amorphous InGaZnO<sub>4</sub> generated with a cooling rate of 3 K/ps, O atom (bonded to 1 Ga and 3 Zn; 3.28 Å from the defect) at an O vacancy (charge +2; the missing O was bonded to 2 In, 1 Ga and 1 Zn; nearest metals In at 2.3 Å, Zn at 2.4 Å, In at 2.4 Å, Ga at 2.7 Å and Zn at 3.2 Å)
functional: LAK on r2SCAN geometries
remark: such values missed their lab check; a learned potential made the glass
¹⁷O QCC (C_Q): 2.61 MHz